DFT results

Within constrained RPA (on r2SCAN's bands without spin), cubic Cs2HgPdF6 (space group Fm-3m, cubic) (bands: r2scan) is found to have a cRPA Hubbard U for the frontier d bands of 3.7 eV, a JH (cRPA, frontier d bands) of 0.39 eV, a cRPA U/W ratio of the frontier d bands of 2.69 and an energy cost of moving an electron between two ions divided by the hopping broadening of its orbitals of 2.94.